{"formula": "LaPtGe2Sn", "sg": "I4mm", "xc": "r2SCAN meta-GGA", "density of states within about 0.2 eV of the Fermi level [states/eV per atom]": 0.268}
{"formula": "SrZnGa2Sn", "sg": "Imm2", "xc": "SevenNet-l3i5 (machine-learned potential)", "volume [Å³ per atom]": 23.4}